Task: estimate the result of a mean-field microkinetic model on optB88-vdW//rev-vdW-DF2 (worse than guessing on published processes) for thermal ALD of CoSi on Co/Si-terminated CoSi(100) from CoCp2, then SiH2I2 (doses: 10 Pa for 2 s then 100 Pa for 10 s, with 5 s purges) (remark: this model missed its lab check; growth from the precursor alone may be false; the model has no sink for the precursor's carbon, so any that stays limits growth; some by-products' volatility is assumed; self-limited growth, off the film's composition, with solid SiC favoured).
Answer: net growth per cycle (GPC) of Co at 300 °C 0.16 atoms/nm² and net growth per cycle (GPC) of Si at 300 °C 0.33 atoms/nm²

Q: What does a mean-field microkinetic model on r²SCAN+rVV10//rev-vdW-DF2 (worse than guessing on published processes) give for thermal atomic layer deposition of CoSi<sub>2</sub> on the Co/Si-terminated CoSi<sub>2</sub>(110) surface using Co(iPr-DAD)2 followed by Si<sub>2</sub>H<sub>6</sub> (doses: 10 Pa for 2 s then 100 Pa for 10 s, with 5 s purges, iPr-dad: 1,4-diisopropyl-1,4-diazabutadiene) (remark: this model missed its lab check; the model has no sink for the precursor's carbon, so any that stays limits growth; no growth of CoSi2, with solid Si3N4 favoured; that may be false, as this functional puts deposition too far uphill)?
A: The net growth per cycle (GPC) of Co at 100 °C is 0.00 atoms/nm², the net growth per cycle (GPC) of Si at 100 °C is 0.00 atoms/nm², the net growth per cycle (GPC) of Co at 200 °C is 0.00 atoms/nm², the net growth per cycle (GPC) of Si at 200 °C is 0.00 atoms/nm², the net growth per cycle (GPC) of Co at 300 °C is 0.00 atoms/nm² and the net growth per cycle (GPC) of Si at 300 °C is 0.00 atoms/nm².